KRbU2O6 (Fm-3m); SevenNet-l3i5 (machine-learned potential); energy of formation: -2.90 eV/atom
TlCrO₂Cl₂ (#25); rVV10; energy of formation: -1.22 eV/atom
ordered GeSe₀.₆₂₅S₀.₃₇₅ (#8); SevenNet-l3i5 (machine-learned potential) (remark: doubtful: it includes the strain energy of another functional's geometry); energy of formation: -0.18 eV/atom
Mg₂AgInS₄ (#8); GGA-PBEsol; energy of formation: -0.91 eV/atom